DFT results

DFT-r2SCAN gives AgTi5Ca [Cmc2_1] (remark: the magnetic order is undecided) a maximum atomic magnetic moment μ_max of 0.75 μ_B, a saturation magnetisation μ_0M_s of 0.00 T and an absolute value of the spin polarization at E_F of 0.00 %. r2SCAN+U predicts that OsFe2Mn2F15 [C2/c] has a maximum atomic magnetic moment μ_max of 4.06 μ_B and a saturation magnetisation μ_0M_s of 0.00 T. DFT-r2SCAN gives Nb4TiTe8 [P6_3/mmc] (remark: the magnetic order is undecided) a maximum atomic magnetic moment μ_max of 0.90 μ_B, a saturation magnetisation μ_0M_s of 0.00 T and an absolute value of the spin polarization at E_F of 0.00 %. r2SCAN+rVV10 gives HfRuTaO7 [P21/c] a maximum atomic magnetic moment μ_max of 1.06 μ_B, a saturation magnetisation μ_0M_s of 0.00 T and an energy of the lowest non-ferromagnetic order relative to the ferromagnetic state of -147.6 meV per magnetic atom. r2SCAN+rVV10 gives Ag3Co3Sb4 [Pm] a maximum atomic magnetic moment μ_max of 0.55 μ_B, a saturation magnetisation μ_0M_s of 0.01 T and an absolute value of the spin polarization at E_F of 5 %. DFT-r2SCAN predicts that CuMoSi2 [Immm] has a maximum atomic magnetic moment μ_max of 0.31 μ_B, a saturation magnetisation μ_0M_s of 0.00 T, an absolute value of the spin polarization at E_F of 0.00 % and an energy of the lowest non-ferromagnetic order relative to the ferromagnetic state of -47 meV per magnetic atom. r2SCAN+rVV10 predicts that CuCr2As2 [P4/nmm] has a maximum atomic magnetic moment μ_max of 3.10 μ_B, a saturation magnetisation μ_0M_s of 0.00 T, an absolute value of the spin polarization at E_F of 0.00 % and an energy of the lowest non-ferromagnetic order relative to the ferromagnetic state of -122 meV per magnetic atom. DFT-r2SCAN gives WCo3N5 [I4/mmm] (remark: the magnetic order is undecided) a maximum atomic magnetic moment μ_max of 1.43 μ_B, a saturation magnetisation μ_0M_s of 0.00 T, an absolute value of the spin polarization at E_F of 0.00 % and an energy of the lowest non-ferromagnetic order relative to the ferromagnetic state of -3 meV per magnetic atom.